Calculated properties

transition-state theory on rev-vdW-DF2//r²SCAN+rVV10 gives MoCl5 adsorbed on a full inhibitor layer of butyl(dimethylamino)dimethylsilane (bound by SiMe2(nBu)(NMe2) + H* → SiC6H15* + C2H7N; 2.7 per nm²) on amorphous Al₂O₃ film surface with an areal OH density of 7.2/nm² (supercell area of 1.11 nm²) (remark: not checked against measurements; one patch of a glass that a learned potential made; the slab has a lower form; with estimated vibrations) a base-10 logarithm of the rate constant for desorption of the intact molecule in s⁻¹ at 250 °C of 12.4. transition-state theory on r²SCAN+rVV10 predicts that tetrakis(dimethylamido)hafnium adsorbed on a full inhibitor layer of bis(dimethylamino)dimethylsilane (bound by SiMe2(NMe2)2 + H* → SiC4H12N* + C2H7N; 2.1 per nm²) on amorphous SiO₂ film surface with an areal OH density of 4.1/nm² (supercell area of 1.45 nm²) (remark: not checked against measurements; one patch of a glass that a learned potential made; the slab has a lower form; with estimated vibrations) has a base-10 logarithm of the rate constant for desorption of the intact molecule in s⁻¹ at 150 °C of 11.8. transition-state theory on HSE06-D3(BJ)//r²SCAN+rVV10 predicts that B2H6 adsorbed on H/Si(110) (1 H on each first-layer Si) (supercell area of 1.25 nm²) (remark: not checked against measurements) has a base-10 logarithm of the rate constant for desorption of the intact molecule in s⁻¹ at 150 °C of 12.8. transition-state theory on optB88-vdW//r²SCAN+rVV10 predicts that H2 adsorbed on a full inhibitor layer of hexafluoroacetylacetone (enol) (bound by Hhfac + NH2* → C5HO2F6* + NH3; 1.7 per nm²) on a-Si₃N₄ surface bearing 4.3 NH₂ groups and 4.3 NH groups per nm² (supercell area of 1.16 nm²) (remark: r2SCAN+rVV10 missed its lab check on layers' densities and losses; one patch of a glass that a learned potential made; the slab has a lower form) has a base-10 logarithm of the rate constant for desorption of the intact molecule in s⁻¹ at 150 °C of 12.0, a base-10 logarithm of the rate constant for desorption of the intact molecule in s⁻¹ at 250 °C of 12.0, a base-10 logarithm of the rate constant for desorption of the intact molecule in s⁻¹ at 350 °C of 12.0 and a base-10 logarithm of the rate constant for desorption of the intact molecule in s⁻¹ at 450 °C of 12.0.